Computed values

Task: estimate the r²SCAN+U result for KCr(CO3)(PO4) in P2_1.
Answer: hole effective mass along b 1.4 m_e, m_h* (2° from c) 3.2 m_e and effective hole mass along a direction tilted 2° from the normal to the b–c plane 19 m_e

Q: What does r²SCAN+rVV10 give for LiTl2PS4 in Fddd?
A: The hole effective mass along b is 0.94 m_e, the m_h* (∥ a) is 1.5 m_e and the hole mass parallel to the c-axis is 5.0 m_e.

Task: estimate the r2SCAN result for LiAc4PtO8 in Cmmm.
Answer: m_h* (∥ a) 15 m_e and hole effective mass along b 16 m_e

Task: estimate the r²SCAN+rVV10 result for TmOCl in R-3m.
Answer: basal-plane hole effective mass 3.3 m_e and hole mass parallel to the c-axis 1.7 m_e

Task: estimate the r2SCAN result for InAsF6 in R-3.
Answer: basal-plane hole effective mass 5.0 m_e and hole mass parallel to the c-axis 5.3 m_e

Q: What does r2SCAN give for MgPdCm2O6 in P21/c?
A: The effective hole mass along a direction tilted 9° from the normal to the b–c plane is 7.6 m_e, the m_h* (9° from c) is 11 m_e and the hole effective mass along b is 22 m_e.

Task: estimate the r²SCAN+rVV10 result for Fr2HgCl2F2 in I4/mmm.
Answer: basal-plane hole effective mass 1.7 m_e

Task: estimate the r²SCAN+rVV10 result for K2LaSbTe4 in P2/m.
Answer: hole effective mass at 3 degrees from the crystallographic a direction 0.40 m_e, hole effective mass along b 1.4 m_e and hole effective mass at 3° from the normal to the ab plane 4.3 m_e

Task: estimate the r²SCAN+rVV10 result for InBrF2 in C2/m.
Answer: hole mass m_h at 3 degrees from [10−1] 1.2 m_e and hole mass m_h at 2 degrees from [101] 4.4 m_e

Task: estimate the r2SCAN result for Sr2Rh3O8 in C2/m.
Answer: hole effective mass along b 2.8 m_e, hole effective mass at 2° from the normal to the ab plane 3.4 m_e and hole effective mass at 2 degrees from the crystallographic a direction 8.2 m_e

Q: What does r²SCAN+U give for titanium sesquioxide (Ti2O3) in Immm?
A: The m_h* (∥ a) is 2.4 m_e, the hole mass parallel to the c-axis is 14 m_e and the hole effective mass along b is 14 m_e.

Task: estimate the r²SCAN+rVV10 result for C5H5CuIN3O in C2/c.
Answer: hole effective mass along b 0.44 m_e and hole mass parallel to the c-axis 20 m_e